First-principles data

At the RPBE//r2SCAN+rVV10 level, the reaction O-Zr(NEtMe)3* + OH → O-Zr(NEtMe)2(NMeCHMe)* + H2O (hydrogen abstraction by a radical; following O-H* + Zr(NEtMe)4 → O-Zr(NEtMe)3* + HNEtMe; the grafted Zr is bonded to one O and one OH of the surface) on α-cristobalite SiO2(101) with 4.9 single silanols per nm² (1.63 nm² cell) (remark: not checked against measurements) shows a reaction energy (from the separated reactants to the separated products) of -1.55 eV.